With DFT (r2SCAN), we obtain for tetragonal Y₂FeRu(112) in I4/mmm a surface energy of 1.16 J/m2.
With DFT (r2SCAN), we obtain for monoclinic K₈CaSc₆GeS₁₆(111) in P2/m a surface energy of 0.42 J/m2.
With DFT (PBEsol), we obtain for tetragonal CrCoAl₂ in P4/mmm a formation energy of -0.28 eV/atom.
Calculations on orthorhombic NiV₂O₅ in Amm2 with r2SCAN+U yield a computed band gap of 0.00 eV.
Calculations on orthorhombic PdGaAlO₅ in Pnnm with DFT (r2SCAN) yield a magnetic moment of 0.00 μB/atom.
With r2SCAN+rVV10, we obtain for monoclinic Mn₁₂As₃PTe₆ in Cm a shear modulus of 20 GPa and a Young's modulus of 51 GPa.
Calculations on orthorhombic ZrRuP₂ in Cmc2₁ with r2SCAN+rVV10 yield a magnetic moment of 0.00 μB/atom.
With DFT (r2SCAN), we obtain for trigonal Ti₄W₂N₇ in P3̄m1 (non-spin-polarized) a volume of 10.3 Å³/atom.